Calculated properties

tetragonal ordered BeSe0.5Te0.5 in I-42d, tetragonal
functional: r²SCAN+D3(BJ)
remark: doubtful
m_e*: 0.34 m₀

rhombohedral KBa2O6At in R-3, rhombohedral
functional: optB86b-vdW
m_e*: 0.73 m₀

triclinic ordered Si0.75Ge0.25SSe in P1, triclinic
functional: r²SCAN+D3(BJ)-ATM
m_e*: 1.12 m₀

LiScNiGe in F-43m
functional: GGA-PBEsol
remark: doubtful
m_e*: 0.83 m₀

monoclinic KTlIn2Cl4 in P2/m, monoclinic
functional: TASK
remark: doubtful
m_e*: 0.44 m₀

rhombohedral HfTeH2 in R3m, rhombohedral
functional: GGA-PBEsol
remark: doubtful: the gap is so narrow that the bands may be inverted
m_e*: 0.26 m₀

rhombohedral Pb3CdSTe3 in R3m, rhombohedral
functional: r²SCAN
m_e*: 0.22 m₀

monoclinic ordered BeZnTe0.5Se1.5 in Pm, monoclinic
functional: r²SCAN
m_e*: 0.21 m₀

Y4N2Br5Cl in Cm
functional: r²SCAN
m_e*: 1.24 m₀

monoclinic Na2HOCl in P2_1/m, monoclinic
functional: r²SCAN
m_e*: 0.44 m₀

Rb3Li2I5 in Immm
functional: DFT-LDA
m_e*: 0.29 m₀

tetragonal PoAlGaO4 in I-4m2, tetragonal
functional: BLYP
m_e*: 0.49 m₀

rhombohedral ordered Mg0.4Cd0.6S0.6Se0.4 in R3m, rhombohedral
functional: r²SCAN
m_e*: 0.19 m₀

tetragonal KLiTe in P4/nmm, tetragonal
functional: PBEsol+D3(BJ)
m_e*: 0.23 m₀

cubic CaMgGe in F-43m, cubic
functional: PBEsol+D3(BJ)
m_e*: 0.34 m₀

trigonal YScInN3 in P3m1, trigonal
functional: GGA-PBEsol
m_e*: 0.46 m₀